DFT results

| Compound | Symmetry | Case | observed | Method | Lattice thermal conductivity along the c axis at 300 K (BTE, r2SCAN) [W/mK] |
|---|---|---|---|---|---|
| Mg3Sb2 | C2/m | temperature: 300 | Mg3Sb2 (P-3m1): thermal conductivity = 1.4 W/(m K) (300 K, lattice part, undoped p-type, approximate) | r²SCAN | 0.68 |
| BaLa2O4 | Pnma, #62 | temperature: 300 | - | r²SCAN | 1.34 |